DFT results

CsBiF4 (P4/mmm, no. 123); DFT-LDA (remark: without LO-TO splitting); maximum zone-center phonon frequency (no LO-TO splitting): 382 cm⁻¹
Sc2O (P6_3mc, no. 186); MACE-MPA-0 (machine-learned potential) (remark: without LO-TO splitting); maximum zone-center phonon frequency (no LO-TO splitting): 359 cm⁻¹
ScMo5 (C2/m, no. 12), at 6 GPa; MACE-MPA-0 (machine-learned potential) (remark: without LO-TO splitting); maximum zone-center phonon frequency (no LO-TO splitting): 286 cm⁻¹
ZrMoV4 (F-43m, no. 216); DFT (PBEsol) (remark: without LO-TO splitting); maximum zone-center phonon frequency (no LO-TO splitting): 348 cm⁻¹